First-principles data

Formula & Space group & Case & observed & Theory & Remark & Result \\
\hline
orthorhombic CoPdAgIn & Pmmm, orthorhombic & lattice fixed to that of PtPdAgIn & - & optB88-vdW & - & density of states within about 0.2 eV of the Fermi level 0.885 states/eV per atom; mean Fermi velocity 1.909 10⁵ m/s; spin polarisation near the Fermi level -62.12 %; largest spin moment on one atom 1.409 μB \\
hexagonal MgScAu$_{2}$ & P6$_{3}$/mmc, hexagonal & - & - & DFT (PBEsol) & - & transverse speed of sound in a polycrystal 1.883 km/s; elastic Debye temperature 236.5 K \\
RbNaTeCl6 & P312 & - & - & DFT (PBEsol) & - & mean electron effective mass 1.66 electron masses \\
cubic HfPdNiGa & F$\bar{4}$3m, cubic & - & - & DFT (r2SCAN) & - & density 11.46 g/cm³; mean distance to the nearest neighbour 2.689 Å; lattice constant a 6.210 Å; mean distance from the Hf site to its 8 nearest neighbours 2.689 Å \\
CaZn2WO6 & R3 & - & - & DFT (PBEsol) & - & volume 12 Å³ per atom \\
hexagonal CaAg$_{3}$Si$_{2}$ & P6/mmm, hexagonal & - & - & PET-OMat-S (machine-learned potential) & - & bulk modulus 74 GPa \\
orthorhombic BaSeBr & Immm, orthorhombic & - & - & DFT (r2SCAN) & - & formation energy -2.1 eV per atom \\
orthorhombic Mo$_{6}$B$_{3}$C & Amm2, orthorhombic & - & - & vdW-DF & - & density of states within about 0.2 eV of the Fermi level 0.565 states/eV per atom \\
trigonal Hf$_{2}$SnSe$_{4}$Te$_{2}$ & P3m1, trigonal & - & - & rVV10 & - & lattice constant a 3.897 Å; lattice constant c 19.41 Å; density 6.811 g/cm³; mean distance to the nearest neighbour 2.781 Å \\
TiV2MoO6 & R3 & +2.4% biaxial strain in the (11-20) plane & - & MS-B86bl & doubtful & largest spin moment on one atom 1.984 μB \\
cubic BaOsO$_{3}$ & - & - & - & CHGNet 0.3.0 (machine-learned potential) & - & volume 13 Å³ per atom \\
tetragonal Ba$_{3}$Lu$_{2}$O$_{7}$ & I4/mmm, tetragonal & (110) plane strained biaxially by -1% & - & DFT (r2SCAN) & - & strain normal to the (110) plane 0.769 % \\
orthorhombic HfPb$_{2}$GeO$_{8}$ & Immm, orthorhombic & lattice fixed to that of HfSn$_{2}$GeO$_{8}$ & - & DFT (r2SCAN) & - & computed smallest direct gap 1.460 eV \\
tetragonal Re$_{2}$CoZn & P4mm, tetragonal & - & - & DFT (PBEsol) & - & lowest optical phonon at the zone centre (negative if imaginary) 133.0 cm⁻¹ \\
Y6Zn3Al2Ga & Immm & - & - & SevenNet-l3i5 (machine-learned potential) & - & transverse speed of sound in a polycrystal 2.042 km/s; elastic Debye temperature 239.6 K \\
rhombohedral LiBiS$_{2}$ & R$\bar{3}$m, rhombohedral & (0001) plane strained biaxially by -1.5% & - & SevenNet-0 (machine-learned potential) & - & volume 21 Å³ per atom \\
cubic Pt$_{2}$CuAl & Fm$\bar{3}$m, cubic & - & - & HISS & - & computed band gap 0.0 eV \\
Al5C3N & P63mc & -2% biaxial strain in the (0001) plane & - & DFT (r2SCAN) & - & energy relative to the unstrained cell 13.48 meV/atom; mean in-plane stress, positive in tension -9.958 GPa \\
trigonal Mo$_{2}$ZrCN$_{2}$ & P3m1, trigonal & - & - & DFT (PBEsol) & - & computed band gap 0.0 eV \\
tetragonal Ba$_{2}$RuCuN & P4/mmm, tetragonal & - & - & vdW-DF-cx & - & formation energy -0.3 eV per atom \\
MgAgCuIn & F-43m & - & - & DFT (LDA) & - & lowest optical phonon at the zone centre (negative if imaginary) 95.51 cm⁻¹ \\
hexagonal NbCu$_{2}$ & P6/mmm, hexagonal & - & - & DFT (r2SCAN) & - & formation energy 0.0 eV per atom \\
tetragonal gallium antimonide (GaSb) & P4$_{2}$/mnm, tetragonal & - & GaSb (sphalerite, F-43m): density 5.619 g/cm³ & DFT (r2SCAN) & - & density 5.206 g/cm³; mean distance to the nearest neighbour 2.644 Å; lattice constant a 7.501 Å; lattice constant c 4.341 Å; mean distance from the Sb site to its 4 nearest neighbours 2.664 Å \\
MgScNi4 & F-43m & - & - & hybrid DFT (HSE06) & - & formation energy -0.3 eV per atom \\